Calculated properties

cubic Pt7Cu [Fm-3m], Hf-on-Pt substitution (next to 12 Pt), 1 in 28 by DFT-r2SCAN -> mean density of states in a window of roughly ±0.4 eV centred on EF 1.002 states/eV per atom
tetragonal Mg5In4Ga [P4/mmm], neutral missing In atom (site 2 of 2), 40-atom cell by r2SCAN+D3(BJ)-ATM (remark: doubtful) -> mean density of states in a window of roughly ±0.4 eV centred on EF 0.359 states/eV per atom
triclinic Ca2MoN3 [P-1], (001)-oriented surface, 11.8 Å film by MVS -> ionization potential 4.2 eV
hexagonal CaMg6Zn6 [P6/mmm], (10-11)-oriented surface, 8.4 Å film by optB88-vdW -> computed Eg 0.0 eV
orthorhombic Pb5S4Te [Immm], (010)-oriented surface, 12.1 Å film by DFT-PBEsol -> ionization potential 4.4 eV
PbN3Cl [P21/m], neutral N vacancy (site 1 of 3), 40-atom cell, from the pure elements by mBEEF (remark: doubtful: it includes the strain energy of another functional's geometry) -> defect formation energy 0.0 eV
monoclinic K2AuAsS4 [P21/m], neutral antisite Au on the As sublattice, 32-atom cell by DFT-r2SCAN -> avg. 1NN radial relaxation around the defect (+ outward, − inward) 0.121 Å, largest atomic shift in the host crystal 0.506 Å
W3MoSe4Te4 [P-6m2], Nb substituting for Mo, 1 in 4 by rVV10 -> substitution energy -0.9 eV
monoclinic WMoS3Te [Pm], atomically thin sheet, 1 layer by rev-vdW-DF2 (remark: doubtful) -> electron affinity (EA) 3.7 eV
orthorhombic Y2Ni2Ga [Immm], (100)-oriented surface, 8.3 Å film by DFT-PBEsol -> surface energy γ 1.5 J m⁻²
cubic TaIrGe [F-43m], (110)-oriented surface, 8.4 Å film by DFT-HSE06 -> electron affinity (EA) 4.3 eV
triclinic Ge5Si5C2 [P1] by DFT-PBEsol -> mean density of states in a window of roughly ±0.4 eV centred on EF 0.181 states/eV per atom
scheelite-type CaMoO4, Ti-on-Mo substitution, 1 in 8 by SCAN+rVV10 -> total magnetization of the cell 2 μ_B, maximum atom-resolved spin moment 0.363 μ_B
monoclinic MoVTe4 [Cm], atomically thin sheet, 2 layers by vdW-DF2 (remark: doubtful) -> work function Φ 4.9 eV
rhombohedral Al7As6Sb [R3m], neutral missing As atom (site 6 of 6), 42-atom cell, from the pure elements by PET-OMat-S+D3(BJ) (machine-learned potential) -> defect formation energy 3.4 eV
La4Zn4Si3Ge [Imm2] by DFT-PBEsol -> atomic volume 22 Å^3/atom